Calculated properties

With r2SCAN ΔSCF, we obtain for a silicon–hydrogen defect pair (Si(C)–H(i)) in 4H-carborundum (4H polytype, charge +1, on the C site with 4 Si at 1.89 Å, atom: C with 4 Si at 1.85 to 1.90 Å, 3.1 Å from the defect) (remark: such values missed their lab check) a C 1s XPS chemical shift vs. the equivalent site in the defect-free crystal of 0.42 eV, a C 1s XPS chemical shift vs. the mean of all carbon sites in the defect-free crystal of 0.44 eV, an initial-state contribution to the C 1s core-level shift relative to the same site in the perfect crystal of 0.52 eV and a final-state term of the C 1s CLS (referenced to the equivalent site in the defect-free bulk) of -0.10 eV. With RPBE ΔSCF on r2SCAN+rVV10 geometries, we obtain for a C atom (bonded to 3 H and Ga, and to Ti of the surface) of intact adsorbed GaMe3 on bare TiN(100) (coverage 0.86 per nm²) (remark: not checked against measurements; the hole is probably overscreened in this small cell) a C 1s core-level shift (CLS) referenced to C with 3 H and one Ga as bonded neighbors in the free TMGa molecule, corrected by adding the work function of the adsorbate-free surface of -2.38 eV. Calculations on a C atom (bonded to H and 2 C) of intact adsorbed acetylacetone (enol) on fluorinated monoclinic HfO2(-111), with 18.3 F per nm² (coverage 0.76 per nm²) with PBEsol ΔSCF on r2SCAN+rVV10 geometries (remark: not checked against measurements; the surface is metastable, as it has a lower form; a bond of the surface opens) yield a C 1s binding energy shift relative to C bonded to H and 2 C in gas-phase acetylacetone of 1.71 eV. With PBEsol ΔSCF on r2SCAN+rVV10 geometries, we obtain for a C atom (in C6H18HfN3; bonded to 2 H, N and C; one of 2 alike) of the adsorbed product of the step O-Hf(NEtMe)3* + NH3 → O-Hf(NH2)(NEtMe)2* + HNEtMe (earlier: Hf(NEtMe)4 binds at O-H and loses NEtMe as HNEtMe) on α-cristobalite SiO2(101) with 4.9 single silanols per nm² (coverage 0.61 per nm²) (remark: not checked against measurements; the product may have lower forms) a ΔBE(C 1s) vs. gas-phase TEMAHf (reference C bonded to 2 H, N and C) of -0.18 eV. With HSE06 ΔSCF on r2SCAN+rVV10 geometries, we obtain for a C atom (bonded to 3 F and C; one of 2 alike) of intact adsorbed hexafluoroacetylacetone (enol) on bare monoclinic-phase ZrO2 (-111) substrate (coverage 0.75 per nm²) (remark: not checked against measurements; at best metastable, as a reacted form is lower) a ΔEB(C 1s) relative to the free Hhfac molecule's C bonded to 3 F and C (non-H neighbours at 1.34, 1.34, 1.34 and 1.52 Å) of -1.81 eV. Calculations on a C atom (bonded to 4 Si at 1.87 to 1.92 Å; 0.7 Å into the 4H-SiC from the interface at the C face (000-1) of 4H-SiC) in a stack of SiO2 on the {0001} faces of 4H-SiC (structural model 4) with HSE06 ΔSCF (remark: atoms' shifts narrowly missed their lab check; one small model of the interface) yield a C 1s CLS vs. mean BE inside 4H-SiC of 0.41 eV. Calculations on an aluminum–nitrogen defect pair (Al(C)–N(C)) in diamond (carbon) (charge 0, atom: C with 3 C at 1.50 to 1.51 Å and 1 Al at 1.76 Å, 1.8 Å from the defect) with PBEsol ΔSCF on r2SCAN geometries (remark: such values missed their lab check) yield a C 1s XPS chemical shift relative to the defect-free host of -2.13 eV. With RPBE ΔSCF on r2SCAN+rVV10 geometries, we obtain for a C atom (bonded to 3 H and C; 2.5 Å above the adsorbate-free surface's top heavy atom) of intact adsorbed acetylacetone (enol) on Mo(110), with half a layer of O in threefold hollows (2×1) (coverage 0.89 per nm²) (remark: not checked against measurements; at best metastable, as a reacted form is lower) a core-level C 1s binding-energy shift (relative to C bonded to 3 H and C in gaseous Hacac, 1.50 Å from its heavy neighbour, after adding the adsorbate-free surface's work function) of -0.96 eV. Calculations on a C atom (in C2H5Ga; bonded to 2 H, C and Ga) of reacted GaEt3 (split into C2H5Ga (on Rh) and 2 × C2H5 (on Rh)) on clean Rh(111) (coverage 1.01 per nm²) with PBEsol ΔSCF on r2SCAN+rVV10 geometries (remark: not checked against measurements; other products may be lower) yield a core-level C 1s binding-energy shift (relative to C bonded to 2 H, C and Ga in gaseous GaEt3, after adding the adsorbate-free surface's work function) of -0.34 eV. Calculations on a C atom (bonded to 3 H and C; one of 3 alike) of intact adsorbed tBuNH2 on clean Ru(0001) (coverage 0.99 per nm²) with PBEsol ΔSCF on r2SCAN+rVV10 geometries (remark: not checked against measurements) yield a core-level C 1s binding-energy shift (relative to C bonded to 3 H and C in gaseous tBuNH2, after adding the adsorbate-free surface's work function) of -0.67 eV. With RPBE ΔSCF on r2SCAN+rVV10 geometries, we obtain for a C atom (in C5CrO5; bonded to O and Cr; one of 2 alike) of reacted Cr(CO)6 (split into C5CrO5 (on Al and Ru) and CO (on Al and Ru)) on bare (110) face of RuAl (coverage 1.00 per nm²) (remark: not checked against measurements; other products may be lower) a C 1s CLS with the bare substrate's work function added, vs. gaseous Cr(CO)6 (C site bonded to O and Cr) of -3.19 eV. With PBEsol ΔSCF on r2SCAN+rVV10 geometries, we obtain for a C atom (in C11H21O2; bonded to 3 H and C; one of 6 alike) of reacted 2,2,6,6-tetramethyl-3,5-heptanedione (enol) (turned into C11H21O2 (with H from the slab, on Si)) on Si(100)-(2×1) with two H atoms per dimer, one at each end (coverage 0.42 per nm²) (remark: not checked against measurements; other products may be lower) a core-level C 1s binding-energy shift (relative to C bonded to 3 H and C in gaseous Hthd, 1.54 Å from its heavy neighbour) of -0.97 eV. With r2SCAN ΔSCF on r2SCAN+rVV10 geometries, we obtain for a C atom (in C4H10AlO; bonded to 3 H and C; one of 2 alike) of reacted AlMe2(OiPr) (split into C4H10AlO (on Co and Si) and CH3 (on Si)) on clean Si-Co-Si trilayer-terminated CoSi2(111) (coverage 0.91 per nm²) (remark: not checked against measurements; other products may be lower; the hole is probably overscreened in this small cell) a core-level C 1s binding-energy shift (relative to C bonded to 3 H and C in gaseous AlMe2(OiPr), after adding the adsorbate-free surface's work function) of 0.16 eV and a final-state (screening) part of the C 1s shift (relative to C bonded to 3 H and C in gaseous AlMe2(OiPr), after adding the adsorbate-free surface's work function) of -1.54 eV. Calculations on a C atom (in C3H9Si; bonded to 3 H and Si; one of 3 alike) of the adsorbed product of the step SiHMe3 → SiMe3* + H* on clean Ir(111) (coverage 0.98 per nm²) with RPBE ΔSCF on r2SCAN+rVV10 geometries (remark: not checked against measurements; the product may have lower forms) yield a core-level C 1s binding-energy shift (relative to C bonded to 3 H and Si in gaseous SiHMe3, after adding the adsorbate-free surface's work function) of -1.60 eV. Calculations on a C atom (in C4H13N2Si; bonded to 3 H and N; one of 4 alike) of the adsorbed product of the step O-H* + SiH(NMe2)3 → O-SiH(NMe2)2* + HNMe2 on surface-hydroxylated (0001) α-Al2O3 (areal density of bridging OH = 15.3 nm⁻²) (coverage 0.73 per nm²) with HSE06 ΔSCF on r2SCAN+rVV10 geometries (remark: not checked against measurements; the product may have lower forms) yield a C 1s CLS (ref.: C bonded to 3 H and N in SiH(NMe2)3 gas) of -0.80 eV. With RPBE ΔSCF on r2SCAN+rVV10 geometries, we obtain for a C atom (in CO; bonded to O, and to 3 Co of the surface) of reacted Mo(CO)6 (split into C5MoO5 (on Co) and CO (on Co)) on clean Co(0001) (coverage 1.19 per nm²) (remark: not checked against measurements; other products may be lower) a chemical shift ΔEb of the C 1s photoelectron line after adding the work function of the surface without adsorbates, taking C attached to O and Mo in gas-phase Mo hexacarbonyl as zero of -3.16 eV.